First-principles data

Crystal, System, Theory, Remark, O K-edge σ_abs at peak 1 of 2 [Mb], Cross section at the 2nd of 2 maxima in the O K-edge NEXAFS [Mb]
low-density amorphous InGaZnO₄ (4.75 g/cm³), "O atom (neighbours Ga at 1.94 Å (which has 4 O), Zn at 2.07 Å (4 O), In at 2.08 Å (4 O), Zn at 2.18 Å (4 O)), defect-free quenched configuration #8, spectral broadening 1 eV, measured ZnO peak used as the energy calibration standard", r²SCAN with half a core hole, not checked against measurements; a learned potential made the glass, 1.20, 0.66